Simulation summary

- HgBe3S3Se [Pmm2, no. 25]: mBEEF E_f -0.80 eV/atom
- Cd2Al2S4Se [P-3m1, no. 164]: PBEsol+D3(BJ) (remark: doubtful: it includes the strain energy of another functional's geometry) E_f -0.83 eV/atom
- HfIr6Sn [P4/mmm]: PBEsol E_f -0.40 eV/atom
- SnSeS [P4/mbm, no. 127]: PBEsol E_f -0.25 eV/atom